Calculated properties

Crystal	Space group	Functional	Heat of formation [eV atom⁻¹]
Tl2LaYS4	P2/m	r²SCAN+rVV10	-1.73